Simulation summary

The (11-20) surface of Ti4AuZnC2 (space group P-6m2) (7.6 Å film) was studied in HSE, where its theoretical band gap equals 0.00 eV. Within HSEsol+SOC, the (110) surface of CaY2Cu (space group P4/mmm, no. 123) (7.4 Å thick) is found to have a theoretical band gap of 0.00 eV. The (100) surface of Cs2GeF2Cl4 (space group I4/mmm, no. 139) (3.5 Å thick) was studied in HSE, where its theoretical band gap equals 5.08 eV. Within HSE, the (110) surface of VMo (space group Pm-3m, no. 221) (8.6 Å thick) is found to have a theoretical band gap of 0.00 eV. Mn2ZnC (space group R-3m, no. 166) was studied in GGA-PBEsol, where its theoretical band gap equals 0.00 eV. Within TASK, the (001) surface of RhIn4 (space group P4/mmm, no. 123) (17.9 Å thick) is found to have a theoretical band gap of 0.00 eV. Within HSE, the (11-20) surface of Ti4ZnGeC2 (space group P-6m2, no. 187) (7.6 Å thick) is found to have a theoretical band gap of 0.00 eV. Within HSE, the (100) surface of Y5Bi4Se (space group I4/m, no. 87) (19.4 Å thick) is found to have a theoretical band gap of 0.00 eV. GaSn2As (space group I-42d, no. 122) was studied in GGA-PBEsol, where its theoretical band gap equals 0.00 eV. Within r2SCAN+SOC, Nb2Pd4InGa (space group Pmmm) is found to have a theoretical band gap of 0.00 eV. Within optB88-vdW, face-centered cubic palladium is found to have a theoretical band gap of 0.00 eV. In the lab, Pd (Fm-3m) shows a band gap of 0 eV (a metal, no gap). The (001) surface of In2HfCl2Br4 (space group C2/m, no. 12) (17.9 Å thick) was studied in HISS+SOC, where its theoretical band gap equals 4.07 eV. Within mBEEF, a (10-10) film of PbSnS2 (about 8 Å thick ({211} on the underlying cubic axes)) is found to have a theoretical band gap of 0.59 eV. Rb2Li2Zn2Te3S (space group C2, no. 5) was studied in HSE, where its theoretical band gap equals 2.38 eV. Within HSE, a (110) film of Pd8ZnIn2 (about 12 Å thick (on the ordered crystal's own axes)) is found to have a theoretical band gap of 0.00 eV. Within v2-sregTM, the (11-20) surface of Rh2Zn4GeSi (space group P-6m2, no. 187) (10.2 Å thick) is found to have a theoretical band gap of 0.00 eV.